Computed values

We ran rev-vdW-DF2 on the reaction Rh(CH2CHCH2)(CO)2* → Rh(CO)2* + CH2CHCH2* on Rh(211) precovered with 1.9 CH2CHCH2 per nm² (1.07 nm² cell) (remark: the layer rearranges into a higher form than its reference, and a lower one may exist) and found that its Rh-C distance in the transition state (breaking bond) is 2.17 Å, its magnitude of the transition state's imaginary frequency (rigid slab) is 70 cm-1, its net Bader charge on the adsorbate in the transition state is -0.53 e and its zero-point correction to the forward barrier is -0.03 eV.